First-principles data

| formula | space group | system | functional | remark | result |
|---|---|---|---|---|---|
| beta-carborundum | - | Mo atom occupying a Si lattice site (MoSi), 3C polytype, charge 0, spin 1, about Td symmetry, nucleus: C with 3 Si at 1.87 Å and 1 Mo at 2.03 Å, 2.03 Å from the atom with the most spin, mean of 4 alike | DD-PBE0 on HSE06 geometries | - | ¹³C Fermi contact term a -12.7 MHz; dipolar part of the ¹³C hyperfine interaction, (A∥ − A_iso)/2 -0.31 MHz; local spin population from Voronoi analysis 0.036 electrons |
| HCOO adsorbed on Ru(10-15) precovered with 5.9 C2H5 per nm² | - | 1.35 nm² cell | rev-vdW-DF2 | the layer rearranges into a higher form than its reference, and a lower one may exist; the layer has a lower arrangement that the search missed; the search may have missed a lower arrangement of the layer | total net Bader charge summed over the adsorbate atoms -0.65 e; change in surface work function after adsorption -0.20 eV; maximum harmonic vibrational wavenumber of the adsorbate 2909 cm-1 |
| protonolysis reaction RhCl(PF3)2 + (CH3)3CNH2 → Rh((CH3)3CNH)(PF3)2 + HCl in the gas phase | - | - | ωB97M-V//ωB97X-D3(BJ) | this method missed its lab check on transition metals' reaction enthalpies | ΔH_rxn at 298 K 76.0 kJ mol⁻¹; ΔGr at 1 bar and 100 °C 88.7 kJ mol⁻¹; ΔGr at 1 bar and 200 °C 92.6 kJ mol⁻¹; ΔGr at 1 bar and 300 °C 96.5 kJ mol⁻¹; ΔGr at 1 bar and 400 °C 100.4 kJ mol⁻¹ |
| TiN(111)/Hf0.5Zr0.5O2/TiN(111) heterostructure with an orthorhombic Hf0.5Zr0.5O2 layer | - | Ti atom (bonded to 3 N at 2.07 to 2.11 Å and 1 O at 2.15 Å; 4.1 Å from the defect's centre; in the electrode's outer plane that the polarization points away from) at F on O's site (1.4 Å outside the electrode's outer plane that the polarization points away from) in a stack | LAK ΔSCF on r2SCAN geometries | atoms' shifts narrowly missed their lab check; one small model of the interface; atoms move off their sites; the stack's own moments are left out | Ti 2p3/2 BE (vs. EF, calibrated to one measured line) 454.74 eV; ΔBE of Ti 2p (reference: mean line inside the electrode, defect absent) -0.24 eV |
| gallium mononitride | - | Be atom occupying a Ga lattice site next to a Ca atom occupying a Ga lattice site (BeGa–CaGa), charge -1, spin 1/2, about C1 symmetry, nucleus: N with 1 Be at 1.80 Å, 2 Ga at 1.96 to 1.98 Å and 1 Ca at 2.25 Å, with the most spin | DD-PBE0 on HSE06 geometries | - | isotropic ¹⁴N hfcc 28.2 MHz; nitrogen-14 anisotropic hyperfine parameter (A∥ − a)/2 35.7 MHz; quadrupolar coupling constant CQ for nitrogen-14 3.98 MHz; local spin population from Voronoi analysis 0.755 electrons |
| niobium diffusion along the CSL heterointerface of Ru(0001) and Ti-terminated TiN(111) | - | periodic interface cell with 16:13 surface cells, 13.9° between the lattices, TiN strain 0.3% × 0.3% | GGA-PBEsol | the same calculation in r2SCAN missed its lab check; an idealized interface | segregation energy relative to the most stable site in bulk Ru (negative = favourable) -0.19 eV |
| titanium monosilicide | Pnma | He in an interstitial position (He_i), most favorable position, He surrounded by 4 Ti and 2 Si atoms | r²SCAN | rough, from a coarse k-mesh | relaxation volume 6.2 Å^3 |
| CH3OH on I-precovered Mo(110) (6.2 I/nm²) | - | supercell area of 1.12 nm² | r2SCAN+rVV10//rev-vdW-DF2 | the same calculation in rev-vdW-DF2 missed its lab check on clean surfaces | adsorption energy E_ads (negative = bound) -0.61 eV; shift in adsorption energy vs. the clean surface (positive if weaker) 0.36 eV |